Computed values

| compound | case | method | Δz(TiO$_2$, t = 90.34 fs) [Å] | Δz(TiO$_2$, t = 116.22 fs) [Å] | Δz(TiO$_2$, t = 145.8 fs) [Å] | Δz(TiO$_2$, t = 181.32 fs) [Å] |
|---|---|---|---|---|---|---|
| initially bare TiN(100), then modified (N replaced by O: 2.8 per nm²) | recoil ejection of TiO2 from the surface, kick along the outward normal to the group TiO2 as a whole with ligands that it shared with its neighbours, which has 3 Ti-N and 8 O-Ti bonds to the surface and whose Ti lies 0.22 Å below the highest atom, 0.71 nm² cell at 0 K, one trajectory after a recoil of 16.18 eV | r2SCAN molecular dynamics | 3.53 | 4.02 | 4.50 | 5.02 |